Simulation summary

[HSE06] Th2N2S in P-3m1: calculated direct band gap = 2.61 eV